Calculated properties

According to LAK on r²SCAN geometries, an O atom (bonded to 1 In, 1 Ga and 1 Zn; 2.55 Å from the defect) at an O vacancy holding one H (charge -1; as H on metal; the missing O was bonded to 1 In and 2 Ga; nearest metals Ga at 1.9 Å, Ga at 2.0 Å, In at 2.3 Å, In at 3.0 Å and Zn at 3.5 Å) in amorphous In-Ga-Zn oxide (In:Ga:Zn = 2:1:1) (remark: such values missed their lab check; a learned potential made the glass; it may ionize in a larger cell; metals trap two of the electrons, and in HSE06 such forms are almost never as stable as charge +1) has a C_Q (e²qQ/h) of ¹⁷O of 4.14 MHz.
At the HSE06 on r²SCAN geometries level, an O atom (bonded to 3 In; to 4 In without the defect; 3.12 Å from the defect) at interstitial H (charge +1; as a hydroxyl; nearest metals In at 2.6 Å, In at 2.8 Å, In at 2.9 Å, In at 2.9 Å and In at 3.1 Å) in amorphous In-Zn-O with In:Zn = 5:1 (remark: such values missed their lab check; a learned potential made the glass) shows a C_Q (e²qQ/h) of ¹⁷O of -2.48 MHz.
According to LAK on r²SCAN geometries, an O atom (bonded to 2 Ga and 2 Zn; to 2 Ga and 1 Zn without the defect; 3.11 Å from the defect) at interstitial H (charge +1; as a hydroxyl; nearest metals Zn at 2.2 Å, Zn at 2.5 Å, Ga at 2.7 Å, Zn at 2.7 Å and Ga at 2.8 Å) in amorphous Ga-Zn oxide (Ga:Zn = 1:1) (remark: such values missed their lab check; a learned potential made the glass; includes a lasting rearrangement of the glass) has a C_Q (e²qQ/h) of ¹⁷O of 3.81 MHz.
At the LAK on r²SCAN geometries level, an O atom (bonded to 1 In and 2 Ga; 3.25 Å from the defect) at an O vacancy holding one H (charge +1; as H on metal; the missing O was bonded to 2 In and 1 Ga; nearest metals Ga at 1.7 Å, In at 2.2 Å, In at 2.3 Å, In at 3.6 Å and In at 3.7 Å) in amorphous In-Ga-O with In:Ga = 1:1 (remark: such values missed their lab check; a learned potential made the glass) shows a C_Q (e²qQ/h) of ¹⁷O of 4.75 MHz.
At the r2SCAN level, an O atom (bonded to 1 In and 2 Ga; to 2 In and 2 Ga without the defect; 2.55 Å from the defect) at interstitial H (charge -1; as a hydroxyl; nearest metals In at 2.5 Å, Ga at 2.6 Å, Ga at 2.6 Å, In at 3.0 Å and Ga at 3.2 Å) in amorphous In-Ga-O with In:Ga = 1:5 (remark: such values missed their lab check; a learned potential made the glass; metals trap two of the electrons, and in HSE06 such forms are almost never as stable as charge +1) shows a C_Q (e²qQ/h) of ¹⁷O of 4.09 MHz and a quadrupole asymmetry parameter η of 0.21.
At the LAK on r²SCAN geometries level, an O atom (bonded to 1 Ga and 2 Zn; 3.83 Å from the defect) at interstitial H (charge +1; as a hydroxyl; nearest metals Ga at 2.4 Å, Ga at 2.4 Å, Zn at 2.4 Å, Ga at 2.8 Å and Zn at 3.1 Å) in a-InGaZnO (In:Ga:Zn = 1:4:1) (remark: such values missed their lab check; a learned potential made the glass; the sign means little, as η is near 1) shows a C_Q (e²qQ/h) of ¹⁷O of 3.16 MHz.
According to LAK on r²SCAN geometries, an O atom (bonded to 2 In, 1 Ga and 1 Zn; 3.06 Å from the defect) at an O vacancy holding one H (charge -1; as H on metal; the missing O was bonded to 1 In, 2 Ga and 1 Zn; nearest metals Ga at 1.8 Å, Ga at 2.2 Å, In at 2.5 Å, Ga at 3.0 Å and Zn at 3.2 Å) in a-InGaZnO (In:Ga:Zn = 3:2:1) (remark: such values missed their lab check; a learned potential made the glass; it may ionize in a larger cell; metals trap two of the electrons, and in HSE06 such forms are almost never as stable as charge +1; includes a lasting rearrangement of the glass) has a C_Q (e²qQ/h) of ¹⁷O of 3.07 MHz.
According to LAK on r²SCAN geometries, an O atom (bonded to 2 In and 1 Ga; 3.81 Å from the defect) at an O vacancy holding one H (charge -1; as H on metal; the missing O was bonded to 1 In and 2 Ga; nearest metals Ga at 1.9 Å, In at 2.0 Å, Ga at 2.5 Å, Zn at 2.7 Å and In at 3.1 Å) in a-InGaZnO (In:Ga:Zn = 1:2:1) (remark: such values missed their lab check; a learned potential made the glass; metals trap two of the electrons, and in HSE06 such forms are almost never as stable as charge +1; includes a lasting rearrangement of the glass) has a C_Q (e²qQ/h) of ¹⁷O of 4.80 MHz.
According to r2SCAN, an O atom (bonded to 4 Zn; 3.40 Å from the defect) at interstitial H (charge +1; as a hydroxyl; nearest metals Zn at 2.4 Å, Zn at 2.6 Å, Zn at 3.1 Å, Ga at 3.1 Å and Zn at 3.1 Å) in amorphous Ga-Zn-O with Ga:Zn = 1:5 (remark: such values missed their lab check; a learned potential made the glass) has a C_Q (e²qQ/h) of ¹⁷O of 1.33 MHz and a quadrupole asymmetry parameter η of 0.76.
At the HSE06 on r²SCAN geometries level, an O atom (bonded to 1 Ga and 3 Zn; 2.90 Å from the defect) at an O vacancy holding one H (charge +1; as H on metal; the missing O was bonded to 2 Ga and 2 Zn; nearest metals Zn at 1.7 Å, Ga at 1.9 Å, Ga at 2.3 Å, Zn at 2.4 Å and Ga at 3.4 Å) in amorphous In-Ga-Zn oxide (In:Ga:Zn = 1:3:2) (remark: such values missed their lab check; a learned potential made the glass) shows a C_Q (e²qQ/h) of ¹⁷O of 3.02 MHz.
According to r2SCAN, an O atom (bonded to 1 In and 3 Zn; 3.12 Å from the defect) at an O vacancy with one H 3.4 Å away (charge -1; as H on metal; the missing O was bonded to 1 Ga and 2 Zn; the metals nearest to the vacant site are Zn at 1.6 Å, Zn at 1.7 Å, Zn at 2.1 Å, Zn at 2.2 Å and Zn at 3.3 Å) in amorphous In-Ga-Zn oxide (In:Ga:Zn = 1:1:4) (remark: such values missed their lab check; a learned potential made the glass; it may ionize in a larger cell; metals trap two of the electrons, and in HSE06 such forms are almost never as stable as charge +1; includes a lasting rearrangement of the glass) has a C_Q (e²qQ/h) of ¹⁷O of -2.58 MHz and a quadrupole asymmetry parameter η of 0.83.
According to r2SCAN, an O atom (bonded to 1 In and 3 Zn; 2.69 Å from the defect) at interstitial H (charge -1; as a hydroxyl; nearest metals Zn at 2.4 Å, Zn at 2.4 Å, Zn at 2.4 Å, Zn at 2.4 Å and In at 2.5 Å) in amorphous In-Zn-O with In:Zn = 1:2 (remark: such values missed their lab check; a learned potential made the glass; it may ionize in a larger cell; metals trap two of the electrons, and in HSE06 such forms are almost never as stable as charge +1; the sign means little, as η is near 1) has a C_Q (e²qQ/h) of ¹⁷O of -2.57 MHz and a quadrupole asymmetry parameter η of 0.90.
According to HSE06 on r²SCAN geometries, an O atom (bonded to 4 Ga; to 3 Ga without the defect; 3.77 Å from the defect) at interstitial H (charge -1; as H on metal; nearest metals Ga at 1.6 Å, Ga at 1.8 Å, Ga at 2.8 Å, Ga at 2.9 Å and Ga at 3.0 Å) in amorphous form of Ga₂O₃ (remark: such values missed their lab check; a learned potential made the glass; usually not the lowest form at this charge) has a C_Q (e²qQ/h) of ¹⁷O of -1.73 MHz.
According to HSE06 on r²SCAN geometries, an O atom (bonded to 1 In and 3 Zn; 2.59 Å from the defect) at interstitial H (charge -1; as H on metal; nearest metals Zn at 1.7 Å, Zn at 1.8 Å, Zn at 2.9 Å, Zn at 2.9 Å and In at 3.1 Å) in amorphous In-Ga-Zn oxide (In:Ga:Zn = 5:1:6) (remark: such values missed their lab check; a learned potential made the glass; usually not the lowest form at this charge) has a C_Q (e²qQ/h) of ¹⁷O of 1.74 MHz.
At the HSE06 on r²SCAN geometries level, an O atom (bonded to 2 In, 1 Ga and 1 Zn; 3.44 Å from the defect) at interstitial H (charge +1; as a hydroxyl; nearest metals In at 2.5 Å, In at 2.6 Å, Ga at 2.6 Å, Zn at 2.7 Å and In at 2.7 Å) in amorphous In-Ga-Zn oxide (In:Ga:Zn = 2:1:3) (remark: such values missed their lab check; a learned potential made the glass) shows a C_Q (e²qQ/h) of ¹⁷O of 2.81 MHz.
According to LAK on r²SCAN geometries, an O atom (of a hydroxyl; neighbours In at 2.04 Å (which has 6 O), In at 2.10 Å (6 O); H at 1.025 Å; 1.02 Å from the defect) at interstitial H (charge -1; as a hydroxyl; nearest metals Zn at 2.5 Å, In at 2.5 Å, In at 2.7 Å, In at 2.8 Å and In at 3.0 Å) in a-InGaZnO (In:Ga:Zn = 4:1:1) (remark: such values missed their lab check; a learned potential made the glass; metals trap two of the electrons, and in HSE06 such forms are almost never as stable as charge +1; includes a lasting rearrangement of the glass) has a C_Q (e²qQ/h) of ¹⁷O of 3.16 MHz and a quadrupole asymmetry parameter η of 0.83.